When an In atom (bonded to 6 O at 2.12 to 2.44 Å) in amorphous InGaZnO4 generated with a cooling rate of 270 K/ps (defect-free, quenched sample 4) is calculated with HSE06 on r²SCAN geometries (remark: such values missed their lab check, which had only other elements; a learned potential made the glass), the indium-115 quadrupolar coupling C_Q is 229 MHz.

When an In atom (bonded to 6 O at 2.10 to 2.40 Å) in amorphous In-Ga-Zn oxide (In:Ga:Zn = 4:1:1) (defect-free, quenched sample 3) is calculated with r²SCAN (remark: such values missed their lab check, which had only other elements; a learned potential made the glass), the indium-115 quadrupolar coupling C_Q is 153 MHz and the η (EFG) is 0.68.

When an In atom (bonded to 5 O and 1 H; to 5 O without the defect; 2.08 Å from the defect) at an O vacancy holding two H (charge 0; as two H on metals; the missing O was bonded to 3 In and 1 Zn; nearest metals In at 1.9 Å, In at 2.5 Å, In at 2.5 Å, Zn at 2.6 Å and In at 3.6 Å) in amorphous 5:1:3 indium-gallium-zinc oxide is calculated with HSE06 on r²SCAN geometries (remark: such values missed their lab check, which had only other elements; a learned potential made the glass), the indium-115 quadrupolar coupling C_Q is -290 MHz.

We ran r²SCAN with semicore states on an In atom (bonded to 6 O at 2.10 to 2.38 Å) in amorphous In2O3 (defect-free, quenched sample 4) (remark: such values missed their lab check, which had only other elements; a learned potential made the glass; the sign means little, as η is near 1) and found that its indium-115 quadrupolar coupling C_Q is -151 MHz.